We ran RPBE//rev-vdW-DF2 on the reaction IrCp(CO)2* + O* → Ir(cyclo[CCHCHCHCH])(CO)2* + OH* on Ir(211) precovered with 7.7 O per nm² (1.82 nm² cell) (remark: an adsorbed state may be short-lived) and found that its barrier height from the separately adsorbed reactants is 0.96 eV. When fluorine-assisted abstraction BH3* + F* → BH2* + HF* on Ru(0001) precovered with 11.8 F per nm² (1.02 nm² cell) is calculated with optB88-vdW//rev-vdW-DF2 (remark: the same calculation in rev-vdW-DF2 missed its lab check on clean surfaces' barriers; only an estimate, as no saddle converged), the barrier height from the separately adsorbed reactants is 1.51 eV. We ran r2SCAN+rVV10//rev-vdW-DF2 on N2H4* + Cl* -> NH2NH* + HCl* on Rh (100) (remark: the same calculation in rev-vdW-DF2 missed its lab check; only an estimate, as no saddle converged; a reactant or product has no intact minimum) and found that its barrier height from the separately adsorbed reactants is 1.83 eV. When the reaction Ti(N(CH3)2)4* + H* → Ti(N(CH3)2)3* + HN(CH3)2* on Si/Ti-terminated C54-TiSi2(131) (axes a < b < c) is calculated with r2SCAN+rVV10//rev-vdW-DF2 (remark: the same calculation in rev-vdW-DF2 missed its lab check; only an estimate, as no saddle converged), the barrier height from the separately adsorbed reactants is 0.93 eV. When the reaction Mo(CH2CHCH2)4* + H* → Mo(CH2CHCH2)3* + CH3CHCH2* on Mo(110) precovered with 11.4 H per nm² (1.75 nm² cell) is calculated with rev-vdW-DF2 (remark: this method missed its lab check on clean surfaces' barriers; the barrier may be too high, as the path starts above the reactants' lowest state; an earlier saddle may be higher), the barrier height from the separately adsorbed reactants is 2.23 eV.